Simulation summary

Compound; Case; Method; Remark; log10 of the stability constant at 25 °C
ligand substitution [Ni(H2O)6]²⁺ + C3H10N2 ⇄ [Ni(C3H10N2)(H2O)4]²⁺ + 2 H2O in aqueous medium; ligand, in any protonation state: 1,3-diaminopropane; ωB97M-V/C-PCM//B3LYP-D4 with no outer waters; the same calculation in ωB97M-V/SMD missed its lab check; 15.6